Formula & Space group & Case & Theory & Remark & Result \\
\hline
hexagonal tin monocarbide & P63mc, no. 186 & N on the C site (site 2 of 3), 1 out of 18 & DFT-PBEsol & doubtful & net spin moment of the cell 0.244 μB; largest spin moment on one atom 0.023 μB \\
monoclinic Al6PAs3Sb2 & Cm, no. 8 & neutral As monovacancy (site 3 of 3), simulation box of 36 atoms & mBJ & doubtful & net spin moment of the cell 1 μB \\
rhombohedral Zn3Ga2O6 & R3m, no. 160 & N on the O site (site 5 of 6), 5.56% N-doped & DFT-PBE & - & net spin moment of the cell 1 μB; largest spin moment on one atom 0.352 μB \\
hexagonal PbFCl & P63/mmc, no. 194 & O on the F site, 12.5% O-doped & DFT-PBE & - & net spin moment of the cell 1 μB; largest spin moment on one atom 0.478 μB \\
monoclinic palladium(II) selenate & C2/c, no. 15 & Ag on the Pd site, 16.7% Ag-doped & PW91 & - & net spin moment of the cell 1 μB; largest spin moment on one atom 0.325 μB \\
trigonal In2AlN3 & P3m1, no. 156 & neutral In monovacancy (site 2 of 2), simulation box of 24 atoms & LAK & - & net spin moment of the cell 3 μB; largest spin moment on one atom 0.596 μB \\
Sr2HfTiO6 & I4/m & Ga substituting for Ti, 1 in 4 & DFT-PBEsol & doubtful & net spin moment of the cell 0.499 μB; largest spin moment on one atom 0.034 μB \\
rhombohedral Ba2BiTaO6 & - & neutral Ta monovacancy, simulation box of 40 atoms & DFT-PBE & doubtful: the moment doesn't fit the electron count, so bands are partly filled on this k-mesh & net spin moment of the cell 0.749 μB; largest spin moment on one atom 0.075 μB \\
trigonal CdMgZn2S4 & P3m1, no. 156 & neutral Mg monovacancy, simulation box of 32 atoms & DFT-PBEsol & doubtful: the moment doesn't fit the electron count, so bands are partly filled on this k-mesh & net spin moment of the cell 1.448 μB; largest spin moment on one atom 0.200 μB \\
YSc2N3 & C2/m & neutral Sc vacancy (site 1 of 3), 24-atom cell & WC & doubtful: the moment doesn't fit the electron count, so bands are partly filled on this k-mesh & net spin moment of the cell 1.877 μB; largest spin moment on one atom 0.251 μB \\
trigonal Mg3ICl5 & P31m, no. 157 & neutral interstitial Cu atom, simulation box of 27 atoms & r²SCAN+rVV10 & - & net spin moment of the cell 1 μB; largest spin moment on one atom 0.256 μB \\
mullite-type Bi2Al4O9 & - & neutral Bi monovacancy, simulation box of 30 atoms & DFT-PBEsol & - & net spin moment of the cell 1.007 μB; largest spin moment on one atom 0.394 μB \\